First-principles data

vdW-DF2 run on CdHg4SSe4 (I-4m2), (100) surface, 6.4 Å film finished: calculated band gap = 0.58 eV
PBEsol+DMFT run on CrIr₅ (P4/mmm) finished: calculated band gap = 0.00 eV